First-principles data

- H/Si(111) surface, H-covered everywhere but the reaction site, reaction BH3(g) → BH2* + H* (dissociative adsorption) at two neighbouring top atoms (bare Si and bare Si), 1.15 nm² slab cell: HSE06-D3(BJ)//r2SCAN+rVV10 (remark: not checked against measurements) adsorption energy before reaction (negative if bound) -1.29 eV, reaction energy (from the separated reactants to the product) -2.32 eV
- bare (0001) surface of β-Si3N4, etch step *NH + HCl(g) → Cl (on 1 Si) + *NH-H (HCl splitting its H-Cl bond; once the site has reacted with 1 HCl), periodic slab with a lateral area of 1.50 nm²: r2SCAN+rVV10 (remark: not checked against measurements; the surface is metastable, as it has a lower form) adsorption energy before reaction (negative if bound) -0.78 eV, reaction energy (from the separated reactants to the product) -2.09 eV